First-principles data

Within DFT-PBEsol, orthorhombic niobium disilicide (NbSi2) in Cmcm, No. 63 ((001) in-plane biaxial strain of -1.2%) is found to have a lowest optical phonon at the zone centre (negative if imaginary) of 88.53 cm⁻¹.

Within DFT-r2SCAN, tetragonal Sr2BaAl in P4mm, No. 99 is found to have a density of states within about 0.2 eV of the Fermi level of 0.777 states/eV per atom and a mean Fermi velocity of 3.145 10⁵ m/s.